DFT results

With r2SCAN+rVV10 + harmonic transition-state theory on rescaled r2SCAN geometries and vibrations, we obtain for phosphorus interstitial migration in Mo3Al (space group Pm-3n) (under 1 bar of P2, as if the solution stayed dilute and no compound formed) (remark: not checked against measurements) a base-10 logarithm of the permeability in atoms per meter per second at 100 °C of -30.0, a base-10 logarithm of the permeability in atoms per meter per second at 400 °C of -8.8 and a base-10 logarithm of the permeability in atoms per meter per second at 800 °C of 1.1.